Simulation summary

We ran DFT-PBEsol on InAuTi6 in Pm-3, #200 and found that its formation energy is -0.3 eV/atom.
When NbTi2Sb in P42/mmc, #131 is calculated with DFT-r2SCAN, the formation energy is -0.4 eV/atom.
We ran DFT-r2SCAN on VCu3Se4 in Pmn21, #31 and found that its formation energy is -0.5 eV/atom.
When La5DyAl2 in Amm2 is calculated with DFT-r2SCAN, the formation energy is -0.2 eV/atom.
We ran DFT-r2SCAN on Ga in Fm-3m (no spin) and found that its formation energy is 0.1 eV/atom.
When NaVMoO6 in P3 (no spin) is calculated with DFT-r2SCAN, the formation energy is -2.3 eV/atom.
We ran DFT-r2SCAN on orthorhombic perovskite NaSbO3 and found that its formation energy is -1.7 eV/atom.
We ran DFT-r2SCAN on Ba3TeO6 in R-3, #148 and found that its formation energy is -2.5 eV/atom.
When NaCs2AsF6 in Fm-3m, #225 is calculated with DFT-r2SCAN, the formation energy is -2.7 eV/atom.
We ran DFT-PBEsol on AuPb2BaO6 in Cmmm, #65 and found that its formation energy is -1.2 eV/atom.
We ran r²SCAN+rVV10 on Ru4Mg3Y7Cl2 in P4mm, #99 and found that its formation energy is -0.6 eV/atom.
When VIn3Se4 in I-43m, #217 is calculated with DFT-PBE, the formation energy is -0.5 eV/atom.
We ran DFT-r2SCAN on Ir3ScB in Pm-3m, #221 and found that its formation energy is -0.7 eV/atom.
We ran DFT-r2SCAN on Sb2(AsO4)(PO4) in P-1 and found that its formation energy is -1.7 eV/atom.
When SbTe3 in R-3m is calculated with optB86b-vdW, the formation energy is -0.1 eV/atom.
When Tb2GeTe in R-3m, #166 is calculated with r²SCAN+rVV10, the formation energy is -1.4 eV/atom.